{"formula": "extra potassium atom in phosphosilicate glass with a 1:8 P-to-Si ratio", "case": "EF = E_CBM − Eg/2", "xc": "r2SCAN meta-GGA", "remark": "not checked against measurements; the glass is a bond-switching model", "thermodynamically stable charge state [e]": 1}
{"formula": "second intermediate in the aqueous cleavage of the Si-O bond of Si(OH)3-OAl(OH)3⁻ (a cluster model of a silicate of Al) by acid hydrolysis with H3O⁺", "case": "3 further explicit waters, etchant at 1 mol/L, associative path; at this point: adduct", "xc": "ωB97M-V/SMD//B3LYP-D4", "Wiberg bond order between the central Si and the leaving O": 0.42, "IAO charge on the central Si atom [e]": 1.88, "charge of the departing O atom in the intrinsic atomic orbital basis [e]": -0.88}
{"formula": "Cl-covered InP(110) at a coverage of 16.3 Cl atoms/nm², starting from the clean surface", "case": "1.47 nm^2 surface supercell", "xc": "r2SCAN+rVV10", "remark": "a rebuilt layer, which a real surface needn't reach; from a provisional projection", "⟨ICOHP⟩ of Cl–P bonds, added Cl bound to 1 P [eV]": -6.52, "⟨ICOBI⟩(Cl–P), added Cl, CN_P = 1": 0.92}
{"formula": "amorphous InGaZnO_x (In/Ga/Zn molar ratio 4/2/3)", "case": "In atom (bonded to 6 O; 3.22 Å from the defect) at an O vacancy holding one H (charge +1; as H on metal; the missing O was bonded to 3 In; nearest metals In at 2.0 Å, In at 2.2 Å, In at 2.2 Å, Ga at 3.0 Å and Zn at 3.1 Å)", "xc": "HSE06 on r2SCAN geometries", "remark": "such values missed their lab check, which had only other elements; a learned potential made the glass", "¹¹⁵In NQCC (C_Q) [MHz]": -284}
{"formula": "bare Ir(111)", "case": "O atom (bonded to C, and to Ir of the surface) of intact adsorbed EtCOOH, coverage 0.98 per nm²", "xc": "r2SCAN+rVV10", "interatomic distance between bonded O and C atoms [Å]": 1.24, "interatomic distance of the O-Ir bond (adsorbate to substrate) [Å]": 2.13, "z − z(top heavy atom of the adsorbate-free surface) [Å]": 2.2}
{"formula": "rutile-type TiO₂ with 1 Hf substituted for Ti per 16 formula units", "case": "stress-free, space group Fmmm", "xc": "HSE06 on r2SCAN+rVV10 geometries", "remark": "not checked against measurements", "calculated bandgap energy [eV]": 3.42}
{"formula": "wurtzite CdSe", "sg": "P6₃mc, no. 186", "case": "interstitial Co atom (Coᵢ), Δμi = 0 for all elements, relative to the elemental phases", "xc": "r2SCAN+rVV10 with HSE06 band edges", "remark": "a lower state may be missing; not checked against measurements", "formation energy with the Fermi level at midgap [eV]": 1.35, "preferred defect charge q with the electron chemical potential at mid-gap [e]": 1}
{"formula": "amorphous Al2O3 with 7.2 OH per nm²", "case": "isopropoxodimethylaluminium adsorbed on a full inhibitor layer of acetic acid (bound by AcOH + OH* → C2H3O2* + H2O; 5.4 per nm²), less one molecule per cell,, 1.11 nm² cell", "xc": "transition-state theory on optB88-vdW//r2SCAN+rVV10", "remark": "not checked against measurements; one patch of a glass that a learned potential made; the reference layer relaxed to a lower form; the slab has a lower form; with estimated vibrations", "Arrhenius activation energy of molecular desorption at 250 °C [eV]": 1.65, "log10 of the molecular desorption rate constant in s⁻¹ at 150 °C": 1.8, "log10 of the molecular desorption rate constant in s⁻¹ at 250 °C": 5.6, "log10 of the molecular desorption rate constant in s⁻¹ at 350 °C": 8.1}